| Crystal | Space group | System | Functional | Result |
|---|---|---|---|---|
| Co2PtNiAlSi | I2_12_12_1, No. 24 | -1.5% equibiaxial strain in (100) | DFT-HSE06 | DOS within ~0.4 eV of EF 0.488 states/eV per atom; ΔE vs. the undeformed cell 5.650 meV/atom; avg. in-plane stress (+ = tension) -4.598 GPa |
| SnPb7Si4 | P1, No. 1 | - | HLE17 | DOS within ~0.4 eV of EF 0.390 states/eV per atom |